Calculated properties

We ran SevenNet-0 (machine-learned potential) on Sn6Co4VMn (Immm) and found that its E_form is -0.11 eV/atom.
When Pb at the Ge position (Pb_{Ge}) in ordered MoGe0.5Si1.5 (P4mm) (1-in-4 replacement) is calculated with DFT (r2SCAN), the electronic density of states near the Fermi level (within about 0.4 eV) is 0.133 states/eV per atom.
When ZrNi5Pt3 (Imm2) is calculated with N12, the magnetic moment per atom is 0.17 μ_B/atom.
When HgS(1 0 0) (Pmmn) (t_film = 6.3 Å) is calculated with DFT (r2SCAN), the E_surf is 0.25 J m-2.
We ran DFT (r2SCAN) on antifluorite Mg2Si(3 1 1) (t_film = 22.9 Å) and found that its ⟨dNN⟩ is 2.665 Å, its height difference between the highest and lowest nuclei in the film is 21.46 Å and its shortest interatomic distance is 2.460 Å.
When CdBa2 (I4/mmm) is calculated with PBEsol+SOC, the computed band-gap energy is 0.00 eV.
When Zn at the Pt position (Zn_{Pt}) in Ag3Pt (Pm-3m) (1-in-8 replacement) is calculated with DFT (r2SCAN), the electronic density of states near the Fermi level (within about 0.4 eV) is 0.248 states/eV per atom.
We ran r2SCAN+SOC on Cu4Rh2La (I4/mmm) and found that its electronic density of states near the Fermi level (within about 0.4 eV) is 0.720 states/eV per atom.
When a neutral vacant Pt site (Va_{Pt}) (4-fold site) in AlPt2LaSi (P4/nmm) (40-atom simulation cell, with respect to the elemental phases) is calculated with DFT-PBEsol, the formation energy E_f is 1.96 eV.
When a neutral vacant Ti site (Va_{Ti}) (site 3 of 3) in AlRuTi6C4 (P-6m2) (48-atom supercell) is calculated with r2SCAN+rVV10, the electronic density of states near the Fermi level (within about 0.4 eV) is 0.387 states/eV per atom.
When a neutral F vacancy (2-fold site) in Ag3CuF8 (R-3m) (24-atom cell) is calculated with DFT (r2SCAN), the mean outward relaxation of the nearest neighbours around the defect is -0.012 Å and the maximum displacement of a host atom from its unrelaxed position is 0.221 Å.
We ran DFT (r2SCAN) on ordered RbNa0.5Li0.5CuAs (Pm) and found that its Debye temperature derived from elastic moduli is 187.5 K.
When Al5Ag3 (P3m1) is calculated with DFT (LDA), the electronic density of states near the Fermi level (within about 0.4 eV) is 0.364 states/eV per atom.
We ran DFT (r2SCAN) on a neutral Al interstitial (Al_{i}) in Al8NiY2 (P4/mmm) (33-atom supercell) and found that its electronic density of states near the Fermi level (within about 0.4 eV) is 0.352 states/eV per atom.
We ran PET-OMAD-S (machine-learned potential) on Zr6CuAs2 (P-62m) and found that its minimum optical phonon frequency ω_min at the Γ point (imaginary modes negative) is 110.3 cm^-1.
When Ga2Pd2La(1 0 0) (P4/nmm) (t_film = 8.8 Å) is calculated with DFT-PBEsol, the workfunction is 3.97 eV.
When the (110) surface of TiRuFeGe (F-43m) (4.2 Å film) is calculated with DFT (r2SCAN) (remark: doubtful), the magnetic moment per atom is 0.39 μ_B/atom.
When FeMn2Ge (F-43m) is calculated with DFT-PBEsol (remark: doubtful), the electronic density of states near the Fermi level (within about 0.2 eV) is 0.393 states/eV per atom, the average Fermi velocity is 1.926 10⁵ m/s, the spin polarization around the Fermi energy is 71.79 %, the polycrystalline shear modulus in the Voigt-Reuss-Hill approximation is 121.9 GPa, the E_Hill is 309.7 GPa and the C11 is 327.5 GPa.
We ran hybrid DFT (HSE06) on a neutral vacant Ir site (Va_{Ir}) (site 3 of 3) in InIr4Sr2Sb3 (P-4m2) (40-atom simulation cell, with respect to the elemental phases) (remark: doubtful: it includes the strain energy of another functional's geometry) and found that its formation energy E_f is 0.56 eV.
We ran DFT-PBEsol on Os at the Ru position (Os_{Ru}) in RuNi2CaO6 (R3) (1-in-4 replacement) (remark: doubtful) and found that its electronic density of states near the Fermi level (within about 0.4 eV) is 0.574 states/eV per atom, its spin polarization around the Fermi energy is 11.91 %, its net μ_spin per cell is 8.024 μB and its largest on-site spin moment is 1.180 μB.
We ran HSE12 on TaTi(1 0 0) (Cmmm) (t_film = 6.9 Å) and found that its computed band-gap energy is 0.00 eV.
When the (101) surface of AgAl3 (P4/nmm) (11.3 Å film) is calculated with DFT (r2SCAN), the E_surf is 0.90 J m-2.
We ran hybrid DFT (HSE06) on Zr at the vanadium position (Zr_{V}) in Mo4V (R-3m) (1-in-7 replacement) (remark: doubtful) and found that its substitutional energy is 0.76 eV.
When AgMn2Hf3 (P4/mmm) is calculated with vdW-DF2, the electronic density of states near the Fermi level (within about 0.4 eV) is 0.837 states/eV per atom.
When P substituting for Te in Hf2Te3 (R-3) (1 in 18) is calculated with PET-OMAD-S (machine-learned potential), the substitutional energy is -0.28 eV.
When ZnRh2Y2(0 1 0) (Immm) (t_film = 8.7 Å) is calculated with HSE03 (remark: doubtful: it includes the strain energy of another functional's geometry), the E_surf is 1.45 J m-2.
We ran hybrid DFT (HSE06) on a neutral vacant Se site (Va_{Se}) in AlTlLi2Se4 (I-4) (32-atom supercell) and found that its computed max. energy gap near EF is 1.937 eV and its computed ε(lowest unoccupied) − ε(highest occupied) is 1.937 eV.
When UB12(0 0 1) (Fm-3m) (t_film = 3.7 Å) is calculated with HISS (remark: doubtful: it includes the strain energy of another functional's geometry), the E_surf is 4.14 J m-2.
We ran hybrid DFT (HSE06) on a (11-20)-oriented slab of GaPt2Mg4Ge (ca. 11 Å thick, in the ordered crystal's own setting, outermost Mg sites occupied by Ag) and found that its computed band-gap energy is 0.00 eV.
When a neutral Ti vacancy in MgLu2TiO6 (P21/c) (40-atom cell) is calculated with hybrid DFT (HSE06), the computed max. energy gap near EF is 2.917 eV, the computed ε(lowest unoccupied) − ε(highest occupied) is 1.341 eV, the net μ_spin per cell is 4 μB and the largest on-site spin moment is 0.749 μB.
When Ba3La3YO9 (R3) is calculated with mBEEF, the computed band-gap energy is 3.77 eV.
We ran rev-vdW-DF2 on MoTi4(0 1 0) (P21/m) (t_film = 6.5 Å) and found that its workfunction is 4.32 eV.